Simulation summary

formula & space group & system & functional & remark & result \\
\hline
low-density a-SiO$_2$ & - & reaction Si-O + H2O → Si-OH + H-O of one molecule with one Si-O bond, scission of a representative 1.63 Å bond, with 4 O around the attacked silicon and 2 Si subtending 127° at the leaving oxygen & r2SCAN on r2SCAN+rVV10 geometries & the same calculation in r2SCAN+rVV10 missed its lab check on reaction energies; the glass is a bond-switching model; other bonds change too & ΔE$_r$ with respect to the isolated gas molecule and the empty glass host (exothermic if < 0) 0.51 eV \\
pair of neutral V and Lu atoms in vacuum & - & head-on impact, CM-frame energies, lowest electronic state obtained & scalar-relativistic LDA & not checked against measurements & closest-approach distance at 1 eV 1.691 Å; closest-approach distance at 3 eV 1.606 Å; closest-approach distance at 10 eV 1.454 Å; closest-approach distance at 30 eV 1.270 Å; closest-approach distance at 100 eV 1.034 Å; closest-approach distance at 300 eV 0.827 Å \\
S/Ir(111) with 11.8 S atoms nm⁻² adsorbed on the originally clean surface & - & periodic surface cell, 0.76 nm² in area & r2SCAN+rVV10 & a rebuilt layer, which a real surface needn't reach & mean atoms-in-molecules (AIM) charge by Bader partitioning for added S with Ir coordination number 3 -0.27 e; mean S-Ir bond distance for added S coordinated to 3 Ir 2.321 Å \\
gaseous Hf(OtBu)3 & - & name: tris(tert-butoxo)hafnium & binary-encounter-Bethe (BEB) theory on Hartree-Fock orbitals with an ωB97M-V threshold & not checked against measurements; Hartree-Fock's electronic state may differ from DFT's & σ$_{ion}$ (total, electron impact, 50 eV) 36.6 Å²; σ$_{ion}$ (total, electron impact, 70 eV) 39.5 Å²; σ$_{ion}$ (total, electron impact, 100 eV) 38.9 Å²; σ$_{ion}$ (total, electron impact, 200 eV) 31.4 Å²; σ$_{ion}$ (total, electron impact, 500 eV) 18.7 Å²; σ$_{ion}$ (total, electron impact, 1000 eV) 11.4 Å² \\
IrSi (iridium monosilicide) & Pnma & free-standing (001) slab, 0.63 nm thick,, slab of 8 atomic planes cleaved to leave Si 0.89 Å above the underlying Ir plane on each face, conduction along [100] at 300 K & RPBE on rescaled r2SCAN geometries & not checked against measurements & G$_{ball}$/W 1.77 G₀/nm; specific ballistic conductance G$_b$/A 0.216 ×10¹⁵ S/m²; ballistic conductance per unit area normalised by its bulk value 1.09; CRTA conductivity divided by the bulk value at identical τ 1.50 \\
pre-reactive complex for the oxidative addition reaction IrCl3 + NH3 → IrH(NH2)Cl3 in the gas phase & - & triplet spin state & ωB97X-D3(BJ) & - & S$_{rel}$ (298 K, 1 bar, separated reactants as zero) -137.9 J/(mol K); Hirshfeld charge of the first reactant fragment -0.34 e; total spin population on the atoms of the first reactant 1.98 \\
porous organosilicate glass (SiCOH) with two methyl groups to three Si (modelled as Si27C18O45H54) & - & reaction Si-O + NH3 → Si-NH2 + H-O of one molecule with one Si-O bond, at one 1.63 Å bond picked for a low product, with the attacked Si bonded to 3 O and 1 C, and the leaving O to 2 Si at an angle of 138° to the bond, with the molecule beside it, before it reacts & r2SCAN+rVV10 & the glass is a bond-switching model & Bader charge on the attacked Si atom 3.16 e; net Bader charge on the departing O -1.64 e; Bader effective charge of the N atom originating from the molecule -1.19 e; QTAIM charge of the transferred H atom 0.41 e \\
hydrogen interstitial near the heterointerface of an amorphous Al$_2$O$_3$ film on amorphous InGa$_3$Zn$_2$O$_8$ & - & on the a-InGa$_3$Zn$_2$O$_8$ side, 3.0 Å from interface 2, bonds: 1 O at charge +1, 1 Ga and 1 In at charge -1 & HISS & one site in one model; shallow levels aren't counted; its depth differs with its charge & stable charge q between the valence and conduction band edges of a-InGa$_3$Zn$_2$O$_8$ 1 e \\
monoclinic HfO2(001) on amorphous SiO2 & - & O atom (bonded to 1 Si at 1.65 Å and 2 Hf at 2.11 to 2.27 Å; 2.4 Å from the defect's centre; 0.1 Å into the amorphous SiO2 from the interface) at an O vacancy (charge 0; 0.5 Å into the monoclinic HfO2 from the interface) in a stack & hybrid DFT (HSE06) & one small model of the interface & IAO partial charge on O in the ground state -0.86 e \\
GaAs & F-43m & ordered alloy with Al on 1 of 4 Ga sites, neutral Ga3AlAs4 cell of symmetry P-43m, in tension along [111], other stresses relaxed & RPBE & - & Cauchy stress at 14.2% tensile strain 9.94 GPa; Cauchy stress at 15% tensile strain 9.92 GPa; Cauchy stress at 16.2% tensile strain 9.66 GPa; Cauchy stress at 17.5% tensile strain 8.74 GPa \\
gas-phase reaction Rh(MeCp)(C2H4)2 + H2 → RhH(C2H4)2 + MeCpH & - & - & ωB97M-V//PBE0-D3(BJ) & not checked against measurements; oxidative addition wasn't searched & ΔH‡ (298 K), one step, relative to separated reactants 173.5 kJ/mol; Δ‡G (one step, 298 K, 1 bar, from separated reactants) 207 kJ/mol; Δ‡G (one step, 500 K, 1 bar, from separated reactants) 231 kJ/mol; Δ‡G (one step, 700 K, 1 bar, from separated reactants) 256 kJ/mol \\
second transition state for Ge–O bond cleavage in the GeO$_2$ cluster model GeCl(OH)$_2$-OGeH$_3$ by HF and H$_3$O⁺ in aqueous solution & - & 3 further explicit waters, etchant at 1 mol/L, its parts already together, associative path; at this point: H transfer & ωB97M-V/SMD//B3LYP-D4 & - & Wiberg bond order between the central Ge and the leaving O 0.64; partial charge on the central Ge from IAO population analysis 1.65 e; IAO charge on the leaving O -0.83 e \\
bare Ru(0001) & - & reaction HfCl4 → HfCl3* + Cl* at a full inhibitor layer of butylamine (bound by BuNH2 → C4H10N* + ½ H2; 2.5 per nm²), 1.57 nm² cell, gas at 10 Pa & transition-state theory on r2SCAN+rVV10 & not checked against measurements; the inhibitors move aside, over an unknown barrier; with estimated vibrations & log10 of the backward rate constant (s⁻¹) at 250 °C 8.6; log10 of the reaction probability per surface collision at 250 °C 0.0 \\
product-side complex on the gas-phase ligand-exchange pathway from In(CH$_3$)$_3$ + BH$_3$ to InH(CH$_3$)$_2$ + BH$_2$CH$_3$ & - & 2S+1 = 1 & PW6B95-D3(BJ)//ωB97X-D3(BJ) & not checked against measurements & ΔH_298 with respect to the isolated reactants -154.1 kJ/mol \\
third transition state in the aqueous cleavage of the Si-N bond of Si(NH2)2F-NHSiH3 (a cluster model of silicon nitride) by water & - & 2 further explicit waters, in pure water, associative path; at this point: H transfer & B3LYP-D4/C-PCM & - & distance between the central Si and the leaving N 1.908 Å; imaginary-mode frequency ν$_i$ (magnitude) 708 cm⁻¹ \\
RhSi (rhodium silicide) & Pnma & rhodium atoms randomly occupying silicon lattice sites, 3.0 defects per 100 lattice sites, i.e. 6% of the Si sublattice & DFT-PBEsol & a cell changed shape, which a film might not allow & density 8.31 g/cm3; volume dilatation referred to a perfect lattice of as many sites (uncertain by no less than 0.5 percentage points) 0.2 % \\